First-principles data

the binding of neutral C₂H₅NO₂ to [Sn(C₂H₄NO₂)(OH)₃(H₂O)] in water yielding [Sn(C₂H₄NO₂)₂(OH)₂] and 2 H₂O (ligand, in any protonation state: glycinate) was studied in ωB97M-V/SMD//B3LYP-D4 with no outer waters (remark: not checked against measurements, and ωB97M-V/SMD's mean absolute error on binding constants is 9.3 log units), where its log10 equilibrium constant (25 °C) equals 6.9 and its standard reaction Gibbs energy at 25 °C equals -39.3 kJ mol⁻¹.

Within ωB97M-V/SMD//B3LYP-D4 with 12 explicit outer waters, the binding of neutral C₅H₂F₆O₂ to [Zr(OH)₄(H₂O)₂] in water yielding [Zr(C₅HF₆O₂)(OH)₃(H₂O)] and 2 H₂O (ligand, in any protonation state: hexafluoroacetylacetonate) (remark: not checked against measurements, and ωB97M-V/SMD's mean absolute error on binding constants is 2.5 log units) is found to have a log10 equilibrium constant (25 °C) of 9.9 and a standard reaction Gibbs energy at 25 °C of -56.4 kJ mol⁻¹.

Within PBE0-D3(BJ)/SMD//B3LYP-D4 with no outer waters, the aqueous speciation reaction [TeO(OH)₂(H₂O)] + H₃PO₄ = [Te(H₂PO₄)(OH)₃] + H₂O (ligand, in any protonation state: phosphate) (remark: not checked against measurements, and ωB97M-V/SMD's mean absolute error on binding constants is 9.3 log units) is found to have a log10 equilibrium constant (25 °C) of 4.3.

Within ωB97M-V/C-PCM//B3LYP-D4 with no outer waters, the solution equilibrium [Ge(OH)₆]^2- + C₂H₆O₂ <=> [Ge(C₂H₄O₂)(OH)₄]^2- + 2 H₂O with water as the solvent (ligand, in any protonation state: ethylene glycol) (remark: not checked against measurements, and ωB97M-V/SMD's mean absolute error on binding constants is 9.3 log units) is found to have a log10 equilibrium constant (25 °C) of 3.8.

Within ωB97M-V/SMD//B3LYP-D4 with no outer waters, the reaction [WO₃(H₃SiO₄)]⁻(aq) + H₄SiO₄(aq) ⇌ [WO₂(H₃SiO₄)₂(OH)]⁻(aq) (ligand, in any protonation state: silicate) (remark: not checked against measurements, and ωB97M-V/SMD's mean absolute error on binding constants is 9.3 log units) is found to have a log10 equilibrium constant (25 °C) of -0.2 and a standard reaction Gibbs energy at 25 °C of 1.3 kJ mol⁻¹.

Within ωB97M-V/SMD//B3LYP-D4 with no outer waters, the solution-phase reaction [As(C₆H₄O₂)(OH)₄]⁻ + C₆H₆O₂ ⇌ [As(C₆H₄O₂)₂(OH)₂]⁻ + 2 H₂O in water (ligand, in any protonation state: catecholate) (remark: not checked against measurements, and ωB97M-V/SMD's mean absolute error on binding constants is 9.3 log units) is found to have a log10 equilibrium constant (25 °C) of 6.2 and a standard reaction Gibbs energy at 25 °C of -35.2 kJ mol⁻¹.

the solution equilibrium [Si(C₃H₂O₄)(OH)₄]^2- + C₃H₄O₄ <=> [Si(C₃H₂O₄)₂(OH)₂]^2- + 2 H₂O with water as the solvent (ligand, in any protonation state: malonate) was studied in ωB97M-V/SMD//B3LYP-D4 with no outer waters (remark: not checked against measurements, and ωB97M-V/SMD's mean absolute error on binding constants is 9.3 log units), where its log10 equilibrium constant (25 °C) equals 6.6 and its standard reaction Gibbs energy at 25 °C equals -37.8 kJ mol⁻¹.

Within r2SCAN-D4/SMD//B3LYP-D4 with no outer waters, the reaction [MoO₂(C₂O₄)(OH)(H₂O)]⁻ + C₂H₂O₄ ⇌ [MoO₂(C₂H₂O₄)(C₂O₄)(OH)]⁻ + H₂O in aqueous solution (ligand, in any protonation state: oxalate) (remark: not checked against measurements, and ωB97M-V/SMD's mean absolute error on binding constants is 9.3 log units) is found to have a log10 equilibrium constant (25 °C) of -1.8.